free-standing (010) nanosheet of β-Ga2O3 (C2/m) containing 10 layers of cations, planes indexed in a 12.2 Å × 3.0 Å × 5.8 Å cell, 3 O → 2 N exchanges at a coverage of 2 per 69 Å² cell on each face; r²SCAN+rVV10 (remark: not checked against measurements; it may have no barrier to the lower form; only metastable); mean cation–O bond length for 3-coordinate O on the lower-vacuum-level side 1.93 Å; Bader charge averaged over O sites bound to 3 cations on the face of lower vacuum level -1.27 e; mean cation–O bond length for 4-coordinate O on the lower-vacuum-level side 2.03 Å; Bader charge averaged over O sites bound to 4 cations on the face of lower vacuum level -1.33 e